First-principles data

formula  space group  functional  m_h* (harmonic average over directions) [m₀]  VRH shear modulus G [GPa]  Young's modulus E in the Hill approximation [GPa]  Poisson's ratio from the Hill-averaged bulk and shear moduli
Mo3S5Te  #8  rVV10  0.915  30.86  77.14  0.250